Within r2SCAN, Al₃Ni₅ (#156) is found to have an elastic tensor component C13 of 96.94 GPa, an elastic tensor component C33 of 319.2 GPa, an elastic tensor component C44 of 56.73 GPa, a largest local spin magnetic moment μ_spin of 0.852 Bohr magnetons, a νH of 0.324 and a vL (polycrystal) of 6.126 km s⁻¹.